Simulation summary

Ga3PAsSb (Pmn21), Pb substituting for Ga (next to 1 As, 2 P and 1 Sb), 1 in 12 / GGA-PBEsol / theoretical ε(lowest unoccupied) − ε(highest occupied): 0.000 eV